Simulation summary

tetragonal VHfO4 (P-4m2, #115) by DFT (r2SCAN) → atomic volume 10.1 Å^3/atom
Cs2Al2SO3 (R-3m) by DFT (PBE) → unit-cell edge length a 5.839 Å, length of lattice vector c 17.03 Å, volumetric mass density 3.961 g/cc, nearest-neighbor distance averaged over all atoms 2.255 Å, distance from sulfur to the closest atom in its first coordination shell 2.369 Å, longest S bond length in the first coordination shell 2.369 Å